Calculated properties

Calculations on a single Nb adatom at a B step (with a triangular microfacet) of Au(111) with transition-state theory on RPBE with r2SCAN+rVV10's prefactor (remark: the same calculation in r2SCAN+rVV10 missed its lab check on barriers; only a scale, as the barrier is under 3 kT) yield a rate per path of hopping on the terrace (400 °C) of 1.9e+11 s⁻¹.
With transition-state theory on PBEsol with r2SCAN+rVV10's prefactor, we obtain for a single Al adatom at an A-type step on Al(111) with Sb in every other edge site (remark: the same calculation in r2SCAN+rVV10 missed its lab check on barriers; the adatom is metastable, as it's lower once it enters or rearranges the surface; the added element's arrangement is assumed; only a scale, as the barrier is under 3 kT) a rate per path of hopping on the terrace (25 °C) of 4.5e+11 s⁻¹, a rate per path of hopping on the terrace (100 °C) of 6.8e+11 s⁻¹, a rate per path of hopping on the terrace (250 °C) of 1.1e+12 s⁻¹ and a rate per path of hopping on the terrace (400 °C) of 1.4e+12 s⁻¹.
Calculations on one adsorbed iridium atom at a step with a triangular microfacet (B type) on the (0001) surface of hafnium with transition-state theory on r2SCAN+rVV10 with PBEsol's prefactor (remark: this method missed its lab check on barriers; the adatom is metastable, as it's lower once it enters or rearranges the surface; the slab's magnetism may be an artefact) yield a rate per path of hopping on the terrace (25 °C) of 6.2e+07 s⁻¹, a rate per path of hopping on the terrace (100 °C) of 5.3e+08 s⁻¹, a rate per path of hopping on the terrace (250 °C) of 6e+09 s⁻¹ and a rate per path of hopping on the terrace (400 °C) of 2.3e+10 s⁻¹.
With transition-state theory on r2SCAN+rVV10, we obtain for a single magnesium adatom at an A-type step, with its square microfacet, on Os(0001) (remark: this method missed its lab check on barriers; only a scale, as the barrier is under 3 kT) a rate per path of hopping on the terrace (100 °C) of 2.1e+11 s⁻¹, a rate per path of hopping on the terrace (250 °C) of 4.4e+11 s⁻¹ and a rate per path of hopping on the terrace (400 °C) of 6.5e+11 s⁻¹.